{"formula": "MgIrSb", "sg": "F-43m", "xc": "r²SCAN", "minimum Ir–Sb interatomic distance [Å]": 2.69, "minimum Mg–Ir interatomic distance [Å]": 2.69}
{"formula": "YZrFe8B2", "sg": "P6/mmm", "xc": "r²SCAN", "minimum Fe–B interatomic distance [Å]": 2.08, "dNN(Fe–Fe) [Å]": 2.48, "minimum Y–Fe interatomic distance [Å]": 2.89, "minimum Zr–B interatomic distance [Å]": 2.89}
{"formula": "CaSn2O5", "sg": "Cmcm", "xc": "r²SCAN", "mean Ca Bader volume [Å³]": 11.9, "mean Sn Bader volume [Å³]": 10.9, "mean O Bader volume [Å³]": 15.9}
{"formula": "La3AgAu", "sg": "Cmcm", "xc": "r²SCAN", "shear elastic modulus [GPa]": 20.1, "Young's modulus [GPa]": 52.5, "Poisson's ratio": 0.31, "crystallographic density Dx [g/cm^3]": 8.07, "incompressibility K [GPa]": 44.7, "universal anisotropy index A^U": 0.11}
{"formula": "C5H13NO", "sg": "P212121", "xc": "r²SCAN+rVV10", "energy above the ground-state hull [meV per atom]": 81, "atomization energy per atom [eV per atom]": 4.11, "crystallographic density Dx [g/cm^3]": 1.16}
{"formula": "PtAu6Zn10", "sg": "P-31m", "xc": "r²SCAN", "absorption cross section per unit volume of a small sphere in water from 400 to 700 nm [μm²/μm³]": 15, "absorption cross section per unit volume of a small sphere in water from 700 to 1350 nm [μm²/μm³]": 2.4}
{"formula": "Sc8C3Se2", "sg": "C2/m", "xc": "r²SCAN", "Vzz at the Se nucleus [×10²¹ V/m²]": 4.36, "Se quadrupolar asymmetry parameter ηQ": 0.95}
{"formula": "NaP5", "sg": "Pnma", "xc": "r²SCAN", "slope of Eg versus pressure [meV/GPa]": -47.6, "calculated V(dE_g/dV) [eV]": 1.80, "calculated rate of change of the minimum vertical gap with the natural logarithm of volume [eV]": 1.93, "incompressibility K [GPa]": 37.9}